Crystal, Space group, Method, Remark, Formation energy [eV per atom]
monoclinic NiCu3Al3, Cm, PET-OMat-S (machine-learned potential), -, -0.30
hexagonal Cd2AsI, P-6m2, MACE-MPA-0 (machine-learned potential), -, -0.21
trigonal Ga2YB3As6, P3m1, rev-vdW-DF2, -, 0.08
tetragonal Pb2SnTi3O9, P4/mmm, SevenNet-l3i5 (machine-learned potential), -, -2.25
spinel MgRh2O4, Fd-3m, LDA, doubtful: it includes the strain energy of another functional's geometry, -1.51
glaserite-type K3NaSe2O8, -, PBEsol, -, -1.45
Pb3Sn, C2/m, r2SCAN, -, 0.06
monoclinic IrCo5, C2/m, SevenNet-0 (machine-learned potential), -, 0.01
monoclinic ordered Ge0.25Si0.75O2, C2, r2SCAN, doubtful: it includes the strain energy of another functional's geometry, -2.72
monoclinic ordered Pd2Ge0.5Si0.5, C2/m, PBEsol, -, -0.56
cubic CSiO4, F-43m, PBEsol, doubtful: it includes the strain energy of another functional's geometry, -1.69
trigonal ordered Sc0.5In0.5N, P3m1, PBE, -, -0.78